1. a-InGaZnO₄ model prepared by cooling at 270 K/ps, Zn atom (bonded to 5 O; to 4 O without the defect; 2.97 Å from the defect) at interstitial H (charge -1; as H on metal; nearest metals Zn at 1.7 Å, Zn at 1.7 Å, Zn at 2.4 Å, Zn at 2.5 Å and Zn at 3.0 Å): HSE06 on r²SCAN geometries (remark: such values missed their lab check; a learned potential made the glass; usually not the lowest form at this charge; the sign means little, as η is near 1) ⁶⁷Zn C_Q -26.0 MHz